Computed values

[PBEsol ΔSCF on r²SCAN+rVV10 geometries] fluorinated bixbyite Y2O3(111), with 3.1 bridging F per nm², surface Y atom (bonded to 5 O, and to Cl of the adsorbate; 1.4 Å below the adsorbate-free surface's top heavy atom) beside reacted MoO2Cl2 (split into ClMoO2 (on O and Y) and Cl (on Y)), coverage 0.52 per nm² (remark: its lab check passed, but had no case like this; its calibration, in a metal, may not carry over; other products may be lower; less sure for a transition metal in a compound): Y 3d5/2 binding energy (referenced to the vacuum level of the adsorbate-free surface, calibrated to one measured line) = 161.27 eV